orthorhombic TiHfNbC3 (Imm2, #44) was studied in mBEEF, where its density of states within about 0.2 eV of the Fermi level equals 0.256 states/eV per atom.
rhombohedral SnGe3 (R3m, #160) was studied in HSE06 hybrid DFT, where its energy of formation equals 0.1 eV per atom.
Cu2ZnSiSSe3 (Cm) (-0.8% biaxial strain in the (001) plane) was studied in PET-OMat-S+D3(BJ) (machine-learned potential), where its lowest optical phonon at the zone centre (negative if imaginary) equals 58.57 cm⁻¹.
Within DFT (PBEsol), trigonal TaNbV2C2 (P3m1, #156) is found to have an elastic constant C33 of 449.6 GPa, an elastic constant C44 of 56.19 GPa, a Drude plasma energy (mean over directions) of 2.559 eV, a Drude plasma energy (in the basal plane) of 2.547 eV, a Drude plasma energy (along c) of 2.584 eV and a resistivity times mean free path, ρλ (mean over directions) of 26.56 10⁻¹⁶ Ω m².
Within optB88-vdW+SOC, VRuRhZn (F-43m) is found to have a calculated band gap of 0.0 eV.
Within DFT-LDA, monoclinic Sb4SeTe5 (C2/m, #12) is found to have a volume of 31 Å³ per atom.
Within DFT (PBEsol), orthorhombic Cu2GeS3 (Imm2, #44) is found to have a lowest optical phonon at the zone centre (negative if imaginary) of 68.18 cm⁻¹.
Within r2SCAN meta-GGA, orthorhombic LaWN3 (Cmcm, #63) is found to have a highest zone-centre vibration of the computed cell of 959.0 cm⁻¹.
2H-AuAlO2 (P63/mmc, #194) (on the lattice of InAlO2) was studied in r2SCAN meta-GGA, where its mean distance to the nearest neighbour equals 2.016 Å and its mean distance from the Au site to its 2 nearest neighbours equals 2.242 Å.
Within HSE06 hybrid DFT, hexagonal CaP (P-6m2, #187) is found to have a calculated smallest direct gap of 1.745 eV.
tetragonal Pd2AuAl3 (P4/mmm, #123) was studied in SOGGA, where its density of states within about 0.2 eV of the Fermi level equals 0.258 states/eV per atom.
Within BEEF-vdW, trigonal V4CN (P-3m1, #164) is found to have a lowest optical phonon at the zone centre (negative if imaginary) of 102.7 cm⁻¹.
Within r²SCAN-L, trigonal Ga2Al2N3P (P3m1, #156) (at 5 GPa) is found to have a volume of 12 Å³ per atom.
Within r²SCANh, tetragonal CsCd4P2As (P4/mmm, #123) is found to have a calculated band gap of 1.3 eV.
Mg3ZnO4 (Pm-3m) (-1.5% uniaxial strain along [111]) was studied in GLLB-SC, where its calculated band gap equals 4.4 eV.
Within r2SCAN meta-GGA, tetragonal ScNb2Mn3 (P4/mmm, #123) (at 4 GPa) (remark: doubtful: the cells may be in different spin or electronic states, so their differences needn't come from the stated change) is found to have a lowest optical phonon at the zone centre (negative if imaginary) of 76.46 cm⁻¹.
Within DFT (PBEsol), rhombohedral InGa4Al2Sb7 (R3m, #160) is found to have a shear modulus (Hill average) of 27.77 GPa, a Young's modulus (Hill average) of 70.32 GPa, an elastic constant C11 of 90.78 GPa, an elastic constant C12 of 31.68 GPa, an elastic constant C13 of 26.88 GPa and an elastic constant C33 of 98.62 GPa.
hexagonal NbRuSi (P-6m2, #187) (+3% biaxial strain in the (10-10) plane) was studied in HSE06 hybrid DFT, where its density of states within about 0.2 eV of the Fermi level equals 0.421 states/eV per atom, its mean Fermi velocity equals 6.506 10⁵ m/s, its energy relative to the unstrained cell equals 29.70 meV/atom and its mean in-plane stress, positive in tension equals 10.48 GPa.
rhombohedral Al4Sb3As (R-3m, #166) (at 1.5 GPa) was studied in r2SCAN meta-GGA, where its change in volume equals -2.007 %.
Within HSE06 hybrid DFT, ZrNi6Al (P4/mmm) (-1.5% biaxial strain in the (110) plane) is found to have a calculated band gap of 0.0 eV.
Within DFT-LDA, rhombohedral Na2InBiI6 (R3, #146) is found to have a calculated band gap of 1.7 eV.
Within DFT (PBEsol), triclinic In2LuAlSe4S2 (P1, #1) is found to have a longitudinal speed of sound in a polycrystal of 4.317 km/s, a transverse speed of sound in a polycrystal of 2.168 km/s and an elastic Debye temperature of 254.1 K.
Within DFT (PBEsol), orthorhombic Sc2NiBi (Amm2, #38) is found to have a density of states within about 0.2 eV of the Fermi level of 0.621 states/eV per atom, a mean Fermi velocity of 2.857 10⁵ m/s, a shear modulus (Hill average) of 43.45 GPa, a Young's modulus (Hill average) of 111.7 GPa, a Poisson's ratio (Hill average) of 0.285 and a longitudinal speed of sound in a polycrystal of 4.469 km/s.
monoclinic W2SeS2Te (Cm, #8) (+0.5% uniaxial strain along [001]) was studied in DFT-LDA, where its calculated band gap equals 0.5 eV.